{"compound": "substrate-free film of 5 cation planes cut parallel to (110) from a halite-type MgO crystal (Fm-3m)", "system": "without adsorbed species", "method": "r2SCAN+rVV10", "remark": "not checked against measurements", "mean cation Bader charge in cation layer 1 (counted from the surface, mean of both faces) [e]": 1.65, "mean cation Bader charge in cation layer 2 (counted from the surface, mean of both faces) [e]": 1.66, "mean cation Bader charge in cation layer 3 (counted from the surface, mean of both faces) [e]": 1.67}
{"compound": "unsupported 6-cation-layer ZrO₂ (100) slab cleaved from the antipolar Pbca phase", "system": "hkl in the 10.1 × 5.3 × 5.1 Å cell setting, 4 H₂O/27 Å² adsorbed on each face", "method": "r2SCAN+rVV10", "remark": "not checked against measurements", "mean cation Bader charge in cation layer 1 (counted from the surface, mean of both faces) [e]": 2.69, "mean cation Bader charge in cation layer 2 (counted from the surface, mean of both faces) [e]": 2.68, "mean cation Bader charge in cation layer 3 (counted from the surface, mean of both faces) [e]": 2.68}
{"compound": "freestanding (101)-oriented HfO₂ thin film 6 cation layers thick, cut from the ferroelectric orthorhombic Pca2_1 phase", "system": "P along c, adsorption of 1 OH⁻ on the P+ surface and 1 H⁺ on the P− surface per 36 Å²", "method": "r2SCAN+rVV10", "remark": "not checked against measurements", "mean cation Bader charge in cation layer 1 (counted from the polarization's positive face) [e]": 2.60, "mean cation Bader charge in cation layer 2 (counted from the polarization's positive face) [e]": 2.65, "mean cation Bader charge in cation layer 3 (counted from the polarization's positive face) [e]": 2.67, "mean cation Bader charge in cation layer 4 (counted from the polarization's positive face) [e]": 2.66, "mean cation Bader charge in cation layer 5 (counted from the polarization's positive face) [e]": 2.66, "mean cation Bader charge in cation layer 6 (counted from the polarization's positive face) [e]": 2.60}
{"compound": "freestanding (001)-oriented Hf₀.₅Zr₀.₅O₂ thin film 6 cation layers thick, cut from the ferroelectric orthorhombic Pca2_1 phase", "system": "P ∥ c, alternating Hf/Zr planes, 1×2 cell, 1 OH⁻ (+ face) and 1 H⁺ (− face) adsorbed per 53 Å²", "method": "r2SCAN+rVV10", "remark": "not checked against measurements", "mean cation Bader charge in cation layer 1 (counted from the polarization's positive face) [e]": 2.61, "mean cation Bader charge in cation layer 2 (counted from the polarization's positive face) [e]": 2.66, "mean cation Bader charge in cation layer 3 (counted from the polarization's positive face) [e]": 2.66, "mean cation Bader charge in cation layer 4 (counted from the polarization's positive face) [e]": 2.68, "mean cation Bader charge in cation layer 5 (counted from the polarization's positive face) [e]": 2.67, "mean cation Bader charge in cation layer 6 (counted from the polarization's positive face) [e]": 2.60}